At the HSE06 level, a Si vacancy near the interface of SiO2 on Si(111) (4.7 Å into the Si from interface 2, at a site bonded to 4 Si) (remark: one site in one model; one charge is only metastable; this method missed its lab check) shows a -1/-2 trap level above the valence band edge of amorphous SiO2 of 4.98 eV and a conduction band minimum of amorphous SiO2 minus the (-1/-2) charge transition level of 2.49 eV.
At the rev-vdW-DF2 level, an ordered monolayer of the alkyne C12H5F17 (R-C≡CH → RCC* + ½ H2, R = 1H,1H,2H,2H-perfluorodecyl) on bare (0001)-oriented cobalt surface (3.81 molecules/nm², 2 per cell) (remark: not checked against measurements) shows a per-molecule reaction energy ΔE_r (from the uncoated surface and gaseous reactant, ΔE_r < 0 favorable) of -2.76 eV, a reaction energy per unit area relative to the uncoated surface and gas-phase molecules (negative = favorable) of -10.5 eV/nm² and a surface work function prior to functionalisation of 5.23 eV.
At the r²SCAN+rVV10 level, a wurtzite Al0.67Sc0.33N(0001) film sandwiched between two Pt(111) electrodes under short-circuit boundary conditions (8 cation planes thick, ordered alloy with zigzag chains of the rarer cation, fcc Pt strained to fit the film, abrupt single-domain model, with Mo in place of the metal of the electrode's first plane at its top interface, polarized toward the top interface, planes counted from the interface that the polarization points away from) (remark: not checked against measurements; an electrode reconstructed) shows an out-of-plane polar cation–anion displacement δ_z in cation plane 7 of 0.49 Å and an out-of-plane polar cation–anion displacement δ_z in cation plane 8 of 0.53 Å.
According to rev-vdW-DF2, the band of the Si-C stretch of CH3 bonded to Si (one mode per cell) at the reacting site after the step SiMe3(NMe2) → SiMe3* + NMe2* on bare W(110) (1.1 nm² cell) (remark: not checked against measurements; the product may have lower forms) has an absolute IR intensity A per cell (E-field perpendicular to the surface) of 1.4 km/mol.
According to HISS, a Si DB (three Si back bonds) with the DB atom replaced by P near the Al2O3/Si(001) interface (distance from interface 2 0.6 Å, within Si, underside (001) face adjoining Al2O3) (remark: one site in one model; shallow levels aren't counted) has a stable defect charge state q from VBM to CBM of Si of 0.00 e.
At the PBEsol on rescaled r²SCAN geometries level, a free-standing 0.8 nm thick (11-20) film of Ni2Al3 (space group P-3m1) (4 atomic layers, 300 K, current along [0001]) (remark: not checked against measurements) shows a width-normalized ballistic conductance of 6.63 G₀/nm, a ballistic conductance normalised to cross-sectional area of 0.642 ×10¹⁵ S/m², a ratio of ballistic conductance per cross-sectional area to that of the bulk of 1.39 and a conductivity normalised by its bulk value at the same constant τ of 1.19.
According to r²SCAN+rVV10, ZrN(100) slab, initially bare, with O surface coverage of 19.1 atoms per square nanometre (A = 0.84 nm² per surface cell) (remark: a rebuilt layer, which a real surface needn't reach; the slab may be too thin) has an avg. Bader partial charge prior to modification, surface Zr binding 1 added O of 1.91 e, a mean net atomic charge (Bader) after modification, surface Zr with 1 added O neighbours of 2.40 e, a mean d(Zr–N) of intact back bonds, pre-modification, surface Zr receiving 1 added O of 2.288 Å and a mean d(Zr–N) of intact back bonds, post-modification, surface Zr with 1 added O of 2.305 Å.
According to r²SCAN, Ru replacing Sc at the Σ3 (112) symmetric tilt boundary about [1-10] in Cu3Au-type Al3Sc (energetically preferred site, 1.64 nm² of boundary area per solute atom) has a distance between the ruthenium solute and its closest aluminum neighbor of 2.56 Å and a Ru solute Voronoi volume of 14.8 Å³.
At the RPBE//r²SCAN+rVV10 level, the ligand transfer F* + Si(CH3)4 → CH3* + SiF(CH3)3, which hands CH3 to a top Y atom (originally bonded to 8 F) on YF3 (010) (A = 1.66 nm² per surface cell) (remark: not checked against measurements) shows an E_ads of the reactant prior to reaction (more negative = stronger binding) of 0.46 eV, a reaction energy from the separated reactants to the separated products of 1.38 eV, a reaction energy to the adsorbed products, referenced to the separated reactants, excluding desorption of 1.70 eV and a ΔE_des of the gaseous product of -0.31 eV.
At the GGA-PBEsol level, Co hopping between interstitial positions in monoclinic zirconia (space group P21/c, #14) (path: the lowest for long-range travel within one plane, charge +3) (remark: a change of spin could lower the barrier; a rival form or path lies close; the supercell may bias an open shell's anisotropy; not checked against measurements) shows a lowest eigenvalue of the saddle-point elastic dipole tensor relative to the orientation-averaged ground state (positive for lattice expansion) of 8.5 eV, a middle principal value of the elastic dipole difference between the transition state and the orientational average of the ground state, positive for expansion of 14.7 eV and a max. principal value of the migration dipole tensor, transition state minus orientational average of the ground state (> 0 for expansion) of 25.9 eV.
According to HSE06 on r²SCAN geometries, the O primary knock-on atom (PKA) in IGZO (InGaZnO4) (layered, Ga/Zn-ordered structure, axes b < a < c, bonded to 2 Ga and 2 Zn, 182-atom cell at 0 K, kicked about 3° off [-100], 58° from pointing at a bonded neighbour, on a line that passes 0.5 Å from the Ga atom 3.9 Å ahead, one trajectory after a recoil of 24.8 eV) (remark: not checked against measurements) has a total formation energy of the relaxed residual defects of 5.14 eV.
According to rev-vdW-DF2, the reaction Pt(CH3)3(Cp)* → Pt(cyclo[CCHCHCHCH])(CH3)3* + H* on Si-terminated PtSi(011) (axes b < a < c) precovered with 3.8 CH3 per nm² (lateral cell area: 1.58 nm²) (remark: this method missed its lab check on clean surfaces' barriers) has an activation barrier relative to the adsorbed reactant of 1.10 eV and a TS energy vs. gas-phase reactant of -0.47 eV.
At the r²SCAN+rVV10//rev-vdW-DF2 level, the surface reaction MoBr4(ads) + H(ads) → MoBr3(ads) + HBr(ads) on Si-terminated hexagonal MoSi2(10-11) (remark: this method puts whole depositions too far uphill; the surface itself rearranges) shows a reaction energy at infinite separation of the adsorbed species of 1.27 eV.
According to r²SCAN, P on Si's site near Si on Ni's site in nickel disilicide (NiSi2) (space group Fm-3m, #225) (remark: the real crystal may never be dilute in its defects) has an off-site displacement of P relative to the nearest Si site of the defect-free lattice of 0.18 Å.
At the HISS level, a near-interface Ge dangling bond with three Ge back-bonds at GeO2/Ge(001) (0.9 Å into the Ge from interface 1, total charge 0, reaction: Ge• + HF → Ge-F + H) (remark: one path at one site in one model; a route with other bond changes is lower; the climb out of an intermediate well exceeds this barrier; more than one step, with one saddle converged; not checked against measurements) shows a backward barrier of 0.06 eV.
According to RPBE//rev-vdW-DF2, CH3CH2OH(ads) → CH3CHOH(ads) + H(ads) on acetylacetonate-covered Mo(110) (2.3 ligands/nm²) (1.75 nm² cell, acac: acetylacetonate) (remark: the layer has a lower arrangement that the search missed; any barrier to entering the layer is left out) has a TS energy vs. gas-phase reactant of 1.48 eV.
According to r²SCAN, an O atom (bonded to 2 Ga and 2 Zn; 3.00 Å from the defect) at an O vacancy (charge +2; the missing O was bonded to 2 Ga and 1 Zn; nearest metals Ga at 1.9 Å, Ga at 2.0 Å, Zn at 2.0 Å, Zn at 3.2 Å and Ga at 3.3 Å) in amorphous ternary oxide containing gallium and zinc in a mole ratio of 2 to 1 (remark: not checked against measurements; a learned potential made the glass; includes a lasting rearrangement of the glass; without the cell's charged background, about 0.2 eV higher per unit of positive charge; with the core hole its sign may differ) has an initial-state chemical shift of the O 1s binding energy from its mean in the defect-free film of 0.50 eV and a defect-induced initial-state shift in the O 1s binding energy of the same atom of 0.17 eV.
At the harmonic transition-state theory on RPBE//rev-vdW-DF2 level, the reaction ScI3* + Si* → ScI2* + SiI* on Sc/Si-terminated ScSi(010) (axes c < a < b) (remark: no saddle, and the path may rise further) shows a log10 of the forward rate constant in s⁻¹ at 200 °C, per site at unit coverages of -7.0, a log10 of the forward rate constant in s⁻¹ at 300 °C, per site at unit coverages of -3.6, a log10 of the forward rate constant in s⁻¹ at 400 °C, per site at unit coverages of -1.3 and a log10 of the reverse rate constant in s⁻¹ at 300 °C, per site at unit coverages of 8.5.
According to r²SCAN+rVV10, the etch step (*N)2(*NH)Si(NH2) + HF(g) + H2O(g) → (*N)2SiF(NH2)···*NH2 + H2O(g) (HF adding across the Si-N back bond (to *NH), with H2O as the proton's relay) on β-Si3N4(0001) surface with 6.0 NH2 and 6.0 NH groups per nm² (A = 1.50 nm² per surface cell) has a zero-point vibrational energy correction to the barrier from the adsorbed state of 0.06 eV, a ZPE correction to E_TS (referenced to separated reactants) of 0.22 eV, a ΔZPE for co-adsorbing both reactant molecules prior to reaction of 0.16 eV and a difference in zero-point vibrational energy between the separated products and the separated reactants of 0.14 eV.
According to transition-state theory with Eckart tunneling on PBE0-D3(BJ)//ωB97X-D3(BJ), the gas-phase protolysis Mo(CH2CHCH2)Cp(CO)2 + HBr → MoCpBr(CO)2 + CH3CHCH2 (remark: the same calculation in ωB97M-V missed its lab check on rates) has a log10 k_HPL at 100 °C (k in cm³/molecule/s) of -20.6, a log10 k_HPL at 200 °C (k in cm³/molecule/s) of -19.1, a log10 k_HPL at 300 °C (k in cm³/molecule/s) of -18.1 and a log10 k_HPL at 400 °C (k in cm³/molecule/s) of -17.4.
According to HSE06, B incorporated on the P sublattice in ordered Ga0.25Al0.75P (space group P-43m, #215) (atomically ordered alloy) has a nearest-neighbor B-Ga distance (charge state 0) of 2.13 Å, a B displacement from the ideal lattice site, charge state 0 of 0.07 Å, a nearest-neighbor B-Ga distance (charge state -1) of 2.08 Å, a B displacement from the ideal lattice site, charge state -1 of 0.09 Å, a nearest-neighbor B-Ga distance (charge state -2) of 2.05 Å and a B displacement from the ideal lattice site, charge state -2 of 0.01 Å.
At the HSE06 level, Mg on Si's site next to Si on C's site in 4H-SiC (space group P63mc) (in its lowest form at each charge) (remark: not checked against measurements) shows an ε(0/-1) − E_VBM at ΔV/V = -1.5% (hydrostatic) of 1.539 eV, an ε(0/-1) − E_VBM at ΔV/V = +1.5% (hydrostatic) of 1.439 eV, a CTL (0/-1) referenced to the valence band edge, +2% in-plane biaxial strain on (001) of 1.429 eV, an ε(0/-1) − E_VBM for the lowest-energy orientation under [100] uniaxial stress at -1% strain of 1.411 eV and an ε(0/-1) − E_VBM for the lowest-energy orientation under [100] uniaxial stress at +1% strain of 1.459 eV.
At the HSE06-D3(BJ)//r²SCAN+rVV10 level, the etch step (*O)3Si(OH) + HCl(g) → (*O)2SiCl(OH) + *OH (HCl breaking the Si-O back bond) on α-quartz SiO2(10-10) surface with 7.6 vicinal Si-OH groups per nm² (1.31 nm² slab model) (remark: not checked against measurements) shows an E_ads = E(surface + reactant) − E(surface) − E(reactant) of -0.42 eV, a reaction energy from separated reactants to product of 1.07 eV and a reaction energy ΔE at the best site identified (product minus isolated reactants) of 0.36 eV.
At the r²SCAN level, P on Si's site with added H near the interface of pseudomorphic Si0.5Ge0.5 on Si(001) (in the silicon, 3.4 Å away from interface 1) (remark: one site in one model; not checked against measurements) shows an E_bind of H (isolated-atom reference, positive = stable against loss of the atom), same charge +1 with and without the atom of 0.78 eV.
At the r²SCAN+rVV10 level, antipolar orthorhombic (Pbca) ZrO2 with Mg on 6.25% of the cation sites and Ta on 12.5% of the cation sites (stress-free, one quasi-random Zr26Ta4Mg2O64 cell) (remark: not checked against measurements) shows an energy referenced to the polar Pca21 structure of -7.6 meV per formula unit.
According to RPBE on r²SCAN geometries, Zn impurity in niobium (Nb) (space group Im-3m, #229) (remark: the same calculation in r2SCAN missed its lab check) has an equilibrium E_a for interstitial diffusion, from the ground-state site of 3.09 eV.
According to ωB97X-D3(BJ), the transition state of the gas-phase reaction HfCpCl3 + cyclo[CH2SiH2CH2SiH2] → Hf(CH2SiH2CH2SiH2(cyclo[CHCHCHCHCH]))Cl3 (singlet path; second reactant: a molecular model of a carbosilane ring of two Si; surface modeled: a low-k organosilicate) (remark: another of the model's groups binds in the highest saddle, which may lie too low) has a Mayer's bond order for the nascent hafnium-carbon bond of 0.51.
According to ωB97M-V//ωB97X-D3(BJ), the gas-phase dissociative electron attachment e⁻ + MgCp(tBu) → MgCp⁻ + tBu (remark: not checked against measurements) has an E_th (thermochemical, 0 K) of 1.14 eV.
According to B3LYP-D4/C-PCM, the first intermediate in the aqueous cleavage of the Si-Si bond of Si(OH)2-Si on an edge of a ten-atom cage cut from silicon and capped with H, as on a (100) face (a cluster model of silicon) by NH2O⁻ (3 further explicit waters, etchant at 1 mol/L, associative path; at this point: adduct) has a length of the Si–Si bond to the leaving group of 2.373 Å.
According to LAK on r²SCAN geometries, Ge_N-doped cubic BN (F-43m) at 1.56% N-site occupancy (1.3×10^21 cm^-3) (neutral dopants in a periodic supercell, lattice constants fixed at the undoped r2SCAN values, 3m site symmetry, without SOC) (remark: not checked against measurements; another form is close in energy, and other methods may prefer it) has a dopant-induced shift ΔE of the lowest-lying sublevel of the majority-spin valence-band edge of -0.188 eV, a spectral wt. (lowest VB-edge sublevel, maj. spin) of 84 %, an energy of the second-lowest majority-spin VBM-derived level relative to the undoped VBM of 1.812 eV and a majority-spin spectral weight carried by the second-lowest level arising from the splitting of the valence band maximum (VBM) of 8 %.
At the HSE06 ΔSCF on r²SCAN+rVV10 geometries level, a surface O atom (bonded to 2 Hf, and to C of the adsorbate; 0.2 Å above the adsorbate-free surface's top heavy atom) beside intact adsorbed CO on bare m-HfO2(001) surface (surface coverage 0.95 nm⁻²) (remark: its lab check passed, but had no case like this; the surface is metastable, as it has a lower form; a bond of the surface opens) shows an O 1s BE (vs. E_vac of the adsorbate-free surface, one-point calibration to experiment) of 537.88 eV and a ΔE_B(O 1s) relative to the substrate line of 1.84 eV.
At the r²SCAN ΔSCF on r²SCAN+rVV10 geometries level, a surface Al atom (bonded to 3 O, and to Cl of the adsorbate; 0.3 Å above the adsorbate-free surface's top heavy atom) beside intact adsorbed WOCl4 on clean α-Al2O3(0001) (surface coverage 0.73 nm⁻²) (remark: its lab check passed, but had no case like this; partly dissociated, with a bond stretched by over 18%; at best metastable, as a reacted form is lower; a bond of the surface opens) shows a ΔE_B(Al 2p3/2) relative to the substrate line of 0.17 eV, an Al 2p3/2 core-level shift excluding final-state screening, relative to the same line of the substrate of -0.02 eV and a relaxation contribution to the Al 2p3/2 chemical shift with respect to the substrate peak of 0.19 eV.